Calculations on chalcopyrite lithium indium ditelluride with G₀W₀@r²SCAN (with r²SCAN's spin-orbit coupling added) yield a calculated minimum direct band gap (G0W0+SOC) of 2.44 eV and a calculated offset of the smallest direct gap above the band gap in G0W0 with SOC of 0.00 eV. Calculations on schafarzikite-type zinc antimonite with G₀W₀@r²SCAN (with r²SCAN's spin-orbit coupling added) yield a calculated minimum direct band gap (G0W0+SOC) of 4.34 eV and a calculated offset of the smallest direct gap above the band gap in G0W0 with SOC of 0.00 eV. With G₀W₀@r²SCAN, we obtain for rhombohedral NaOCN (sodium cyanate) in No. 160 a calculated minimum direct band gap (G0W0+SOC) of 8.48 eV and a calculated offset of the smallest direct gap above the band gap in G0W0 with SOC of 0.20 eV. With G₀W₀@r²SCAN (with r²SCAN's spin-orbit coupling added), we obtain for monoclinic GaAl2N3 in No. 8 a calculated minimum direct band gap (G0W0+SOC) of 5.26 eV and a calculated offset of the smallest direct gap above the band gap in G0W0 with SOC of 0.00 eV. With G₀W₀@r²SCAN (with r²SCAN's spin-orbit coupling added), we obtain for tetragonal AgInGeSe4 in No. 82 a calculated minimum direct band gap (G0W0+SOC) of 1.93 eV and a calculated offset of the smallest direct gap above the band gap in G0W0 with SOC of 0.00 eV. Calculations on tetragonal ordered GaSb0.75As0.25 in No. 121 with G₀W₀@r²SCAN (with r²SCAN's spin-orbit coupling added) yield a calculated minimum direct band gap (G0W0+SOC) of 0.65 eV and a calculated offset of the smallest direct gap above the band gap in G0W0 with SOC of 0.00 eV. With G₀W₀@r²SCAN (with r²SCAN's spin-orbit coupling added), we obtain for monoclinic lutetium sesquioxide a calculated minimum direct band gap (G0W0+SOC) of 6.23 eV and a calculated offset of the smallest direct gap above the band gap in G0W0 with SOC of 0.02 eV. With G₀W₀@r²SCAN (with r²SCAN's spin-orbit coupling added), we obtain for CsHgI3 in Pmma a calculated minimum direct band gap (G0W0+SOC) of 2.99 eV and a calculated offset of the smallest direct gap above the band gap in G0W0 with SOC of 0.00 eV. With G₀W₀@r²SCAN (with r²SCAN's spin-orbit coupling added), we obtain for tetragonal RbCaSb in No. 129 a calculated minimum direct band gap (G0W0+SOC) of 2.73 eV and a calculated offset of the smallest direct gap above the band gap in G0W0 with SOC of 0.05 eV. Calculations on triclinic Ta2Sb4O11 in No. 2 with G₀W₀@r²SCAN (with r²SCAN's spin-orbit coupling added) yield a calculated minimum direct band gap (G0W0+SOC) of 4.35 eV and a calculated offset of the smallest direct gap above the band gap in G0W0 with SOC of 0.00 eV. With G₀W₀@r²SCAN (with r²SCAN's spin-orbit coupling added), we obtain for Zn4Se3S in P-43m a calculated minimum direct band gap (G0W0+SOC) of 2.85 eV and a calculated offset of the smallest direct gap above the band gap in G0W0 with SOC of 0.00 eV. With G₀W₀@r²SCAN (with r²SCAN's spin-orbit coupling added), we obtain for tetragonal Sb2OS2 (antimony oxysulfide) in No. 129 a calculated minimum direct band gap (G0W0+SOC) of 0.23 eV and a calculated offset of the smallest direct gap above the band gap in G0W0 with SOC of 0.00 eV. Calculations on tetragonal BeSiP2 in No. 122 with G₀W₀@r²SCAN yield a calculated minimum direct band gap (G0W0+SOC) of 2.10 eV and a calculated offset of the smallest direct gap above the band gap in G0W0 with SOC of 0.00 eV. Calculations on rhombohedral ZnAlAsSe in No. 160 with G₀W₀@r²SCAN (with r²SCAN's spin-orbit coupling added) yield a calculated minimum direct band gap (G0W0+SOC) of 2.75 eV and a calculated offset of the smallest direct gap above the band gap in G0W0 with SOC of 0.00 eV. Calculations on Sc3Al5O12 in Ia-3d with G₀W₀@r²SCAN yield a calculated minimum direct band gap (G0W0+SOC) of 7.06 eV and a calculated offset of the smallest direct gap above the band gap in G0W0 with SOC of 0.04 eV. With G₀W₀@r²SCAN (with r²SCAN's spin-orbit coupling added), we obtain for orthorhombic ZnAl2GeN4 in No. 31 a calculated minimum direct band gap (G0W0+SOC) of 4.87 eV and a calculated offset of the smallest direct gap above the band gap in G0W0 with SOC of 0.00 eV.